Simulation summary

Crystal, System, Functional, Remark, Solute segregation energy with respect to the most stable solute site in bulk Ru (negative for attraction) [eV]
interstitially dissolved oxygen at the asymmetric 22° boundary between (10 -9 -1 7) and (5 -11 6 7) facing planes in hcp ruthenium, "MLIP stability rank 85/136 (rank 1 most stable), solute coverage 0.84 atoms/nm²", DFT-PBEsol, not checked against measurements, -0.98